## Ga4Si (#156)
r²SCAN results
formation energy: 0.16 eV per atom

## Mo2S5 (#8)
r²SCAN+rVV10 results
density: 4.05 g/cm³
energy above competing phases: 17 meV/atom
cohesive energy: 4.75 eV/atom

## GaAg3SrSe4 (#131)
r²SCAN results
density: 6.11 g/cm³
energy above competing phases: 251 meV/atom
cohesive energy: 3.16 eV/atom
states at Fermi level: 0.26 per eV per atom

## AlPt2Mn2 (#139), (107)-oriented surface
r²SCAN results
surface energy: 1.44 J/m²

## TaSr4P (#164)
r²SCAN results
volume: 44.1 Å³ per atom

## MoAsO4 (Pna21)
r²SCAN+U results
formation energy: -1.67 eV per atom

## Ti4RhN3 (#166)
r²SCAN results
bulk modulus: 253 GPa

## GaMoSbSe5 (P1)
r²SCAN+rVV10 results
formation energy: -0.53 eV per atom